Simulation summary

When the Bi_Si defect in 4H-silicon carbide (No. 186) (4H, hex. Si site, net charge +1, excl. free-carrier scattering, orientation avg.) is calculated with r²SCAN + T-matrix and Boltzmann transport (remark: this method missed its lab check on dopants that give free carriers; the defect's scattering is probably a little low), the lattice thermal conductivity κ_L (300 K, 1e17 defects/cm³) is 421 W/mK, the 300 K lattice thermal conductivity at a defect density of 1E18 cm-3 is 384 W/mK, the lattice thermal conductivity (LTC) with 1 × 10^19 defects/cm^3 at T = 300 K is 287 W/mK and the lattice thermal conductivity κ_L (300 K, 1e20 defects/cm³) is 134 W/mK. When the Si_Al defect in zinc-blende aluminum phosphide (No. 216) (+1 charge state, 1 × 10²⁰ defects per cm³, excluding phonon scattering by free carriers) is calculated with PBEsol (partly with r²SCAN force constants) + T-matrix and Boltzmann transport (remark: the same calculation in r2SCAN missed its lab check on dopants that give free carriers; the defect's scattering is probably a little low), the LTC at 300 K with the defect modelled solely by changes in interatomic force constants is 72.3 W/mK. We ran r²SCAN + T-matrix and Boltzmann transport on the Y_Ga defect in alpha-gallium nitride (neutral defect, directionally averaged) (remark: this method missed its lab check) and found that its lattice thermal conductivity κ_L (300 K, 1e17 defects/cm³) is 240 W/mK, its 300 K lattice thermal conductivity at a defect density of 1E18 cm-3 is 236 W/mK, its lattice thermal conductivity (LTC) with 1 × 10^19 defects/cm^3 at T = 300 K is 208 W/mK, its lattice thermal conductivity κ_L (300 K, 1e20 defects/cm³) is 124 W/mK and its lattice thermal conductivity κ_L (300 K, 1e21 defects/cm³) is 43.4 W/mK. When the Ti_Al defect in wurtzite aluminum nitride (No. 186) (defect conc. 1E20/cm³, zero charge, 1 unpaired e⁻, directional avg.) is calculated with HSE06 (partly with r²SCAN force constants) + T-matrix and Boltzmann transport (remark: the same calculation in r2SCAN missed its lab check; leaves out scattering by the defect's spin or reorientation), the κ_L (300 K, defect mass perturbation only) is 256 W/mK and the LTC at 300 K with the defect modelled solely by changes in interatomic force constants is 219 W/mK.